Calculated properties

crystal  space group  system  method  result
CuIn<sub>5</sub>(100) slab  I4/mcm, tetragonal  film 7.0 angstroms in thickness  PET-OMat-S (machine-learned potential)  surface energy γ 0.38 J/m^2
Ca<sub>3</sub>Al<sub>3</sub>Si<sub>2</sub>SbO<sub>14</sub>  P321, trigonal  Se<sub>O</sub> (next to 1 Al and 1 Si), substituted fraction x = 1/42  hybrid DFT (HSE06)  lattice parameter along the a axis 8.105 Å; unit-cell edge length c 4.940 Å; average distance from the dopant site to its 2 nearest neighbors 2.306 Å; ΔV<sub>atom</sub>/V<sub>atom</sub> 3.020 %
VB<sub>3</sub>  R-3m, rhombohedral  -  DFT (PBEsol)  near-Fermi-level density of states (DOS, window half-width ≈ 0.2 eV) 0.163 states/eV per atom; Hill-averaged shear modulus G<sub>H</sub> 231.8 GPa; Young's modulus (Voigt–Reuss–Hill average) 544.9 GPa; C<sub>11</sub> 585.8 GPa; C<sub>12</sub> 96.99 GPa; C<sub>13</sub> 119.2 GPa
hexagonal YGaO<sub>3</sub>  P6<sub>3</sub>cm, hexagonal  -  DD-PBE0  calculated largest energy gap near the Fermi level 5.539 eV; calculated HOMO-LUMO energy gap ΔE<sub>HL</sub> 5.539 eV